Simulation summary

Y2Co3 (Immm, No. 71) by r²SCAN → second-order elastic constant C11 162 GPa, second-order elastic constant C12 80.2 GPa, second-order elastic constant C13 52.5 GPa, second-order elastic constant C22 164 GPa, second-order elastic constant C23 58.5 GPa, second-order elastic constant C33 146 GPa
ordered LaGa1.5Al0.5 (Fmmm, No. 69) by r²SCAN → second-order elastic constant C11 162 GPa, second-order elastic constant C12 34.7 GPa, second-order elastic constant C13 38.5 GPa, second-order elastic constant C22 110 GPa, second-order elastic constant C23 34.9 GPa, second-order elastic constant C33 163 GPa
AgCrO2F2 (P2_1/m, No. 11) by r2SCAN+U → second-order elastic constant C46 7.2 GPa
Ca3Te2 (R-3m, No. 166) by r2SCAN+rVV10 → second-order elastic constant C11 54.8 GPa, second-order elastic constant C12 15.9 GPa, second-order elastic constant C13 18.2 GPa, second-order elastic constant C33 64.9 GPa, second-order elastic constant C44 13.6 GPa, second-order elastic constant C14 -6.6 GPa
Zn2Mn3O8 (C2/m, No. 12) by r2SCAN+U → second-order elastic constant C11 229 GPa, second-order elastic constant C12 82.3 GPa, second-order elastic constant C13 120 GPa, second-order elastic constant C22 349 GPa, second-order elastic constant C23 104 GPa, second-order elastic constant C33 300 GPa
Nb7B4C4 (Immm, No. 71) by r²SCAN → second-order elastic constant C44 182 GPa, second-order elastic constant C55 170 GPa, second-order elastic constant C66 268 GPa
YScTa2Ge2 (P4mm, No. 99) by r²SCAN → second-order elastic constant C11 170 GPa, second-order elastic constant C12 136 GPa, second-order elastic constant C13 61.7 GPa, second-order elastic constant C33 203 GPa, second-order elastic constant C44 65.4 GPa, second-order elastic constant C66 124 GPa
CoPtF6 (R-3, No. 148) by r2SCAN+U → second-order elastic constant C15 -0.7 GPa